Simulation summary

## amorphous InGaZnO4, O atom (bonded to 1 In and 3 Ga; 3.09 Å from the defect) at interstitial H (charge -1; as H on metal; nearest metals Ga at 1.6 Å, Zn at 1.8 Å, Zn at 2.9 Å, Ga at 3.1 Å and Zn at 3.5 Å)
LAK on r2SCAN geometries results
remark: such values missed their lab check; a learned potential made the glass; usually not the lowest form at this charge; includes a lasting rearrangement of the glass; the sign means little, as η is near 1
quadrupole coupling C_Q of ¹⁷O: -2.54 MHz